Simulation summary

RPA@r2SCAN run on C15 TiCo2 [Fd-3m] finished: formation enthalpy = -0.2 eV/atom
DFT-r2SCAN run on Ti2Ni3CuGa2 [P3m1, No. 156] finished: formation enthalpy = -0.5 eV/atom
DFT-r2SCAN run on Li2GeSe3 [Cc, No. 9] (remark: doubtful) finished: CBM effective mass = 1.03 m_e
DFT-r2SCAN run on Y2SiGe [C2/m], 2 + 2 superlattice finished: mean interatomic distance between silicon and its 2 nearest neighbouring atoms = 2.540 Å, mean interatomic distance between germanium and its 2 nearest neighbouring atoms = 2.628 Å
DFT-PBEsol run on magnesium thioaluminate (MgAl2S4) [I-4, No. 82] finished: formation enthalpy = -1.2 eV/atom
DFT (LDA) run on TiPtGeSi [Pm, No. 6] finished: near-Fermi-level density of states (DOS, window half-width ≈ 0.4 eV) = 0.572 states/eV per atom
DFT-r2SCAN run on NbMoAs2 [C2, No. 5], 3 + 3 superlattice finished: mass density = 8.347 g/cm³, avg. NN distance r_NN = 2.565 Å, cell length a = 4.828 Å, lattice constant b = 11.57 Å, c lattice constant = 7.619 Å, β (conventional cell) = 108.2 °
MEAM (force field) run on CrNi4 [I4/m] finished: atomic volume = 11 Å³/atom
r2SCAN+rVV10 run on MnSeS [P-3m1], 2 + 2 superlattice finished: atomic volume = 20 Å³/atom
MS2 run on Rh2PtAl4 [R-3m] finished: theoretical bandgap = 0.0 eV
DFT-PBEsol run on Pt2Mg3Ag3 [R-3m, No. 166], 2 + 2 superlattice finished: theoretical bandgap = 0.0 eV
MS-B86bl run on Gd2Ir3Rh3C2 [R-3m], 1 + 1 superlattice (remark: doubtful: it includes the strain energy of another functional's geometry) finished: formation enthalpy = -0.3 eV/atom
MGGAC run on c-boron arsenide finished: directional harmonic mean hole mass ⟨1/m_h*⟩⁻¹ = 0.241 m_e, 50th-percentile optical transition energy = 6.517 eV
MACE-MPA-0 (machine-learned potential) run on VPdIr4 [C2/m, No. 12] finished: G_Hill = 154.6 GPa, polycrystalline Young's modulus (Hill) = 397.7 GPa, maximum zone-centre phonon frequency ω_max of the modelled cell = 196.6 cm⁻¹, VRH Poisson's ratio = 0.287, isotropic aggregate V_P = 5.362 km/s, v_t (polycrystal) = 2.932 km/s
DFT-HSE06 run on HZO (HfZrO4) [P2_1, No. 4], 4 + 4 superlattice finished: CBM effective mass = 1.21 m_e
PET-OMat-S (machine-learned potential) run on HfZrNi2Cu2Al2 [P3m1, No. 156], 1 + 1 superlattice finished: compression modulus = 135 GPa
DFT-PBEsol run on Pt2Cu3Au3 [P2/m, No. 10], 1 + 1 superlattice finished: near-Fermi-level density of states (DOS, window half-width ≈ 0.4 eV) = 0.363 states/eV per atom
DFT-PBEsol run on LaScZr2P4 [P2/m], 1 + 1 superlattice finished: theoretical bandgap = 0.0 eV
DFT-PBEsol run on Ag3Au3Sn2 [Pmm2, No. 25], 1 + 1 superlattice finished: reflectivity at 589 nm = 73.16 %, real refractive index (589 nm) = 2.060, extinction coefficient at 589 nm = 4.619, real refractive index (193 nm) = 1.224, extinction coefficient at 193 nm = 1.664
DFT-r2SCAN run on CrCu3 [Pm-3m, No. 221] (remark: not the ground state; doubtful) finished: formation enthalpy = 0.2 eV/atom
DFT-r2SCAN run on Mg2SnSiN4 [Pm, No. 6], 2 + 2 superlattice finished: atomic volume = 12 Å³/atom
HLE17 run on TaNbCo6 [P4/mmm, No. 123], 2 + 2 superlattice finished: near-Fermi-level density of states (DOS, window half-width ≈ 0.4 eV) = 0.977 states/eV per atom
DFT-PBEsol run on RbKH2S2O6 [P1, No. 1], 1 + 1 superlattice finished: atomic volume = 14 Å³/atom
DFT-r2SCAN run on CrMnO4 [Cmcm, No. 63] (remark: not the ground state) finished: max. atomic spin moment m_s = 3.968 Bohr magnetons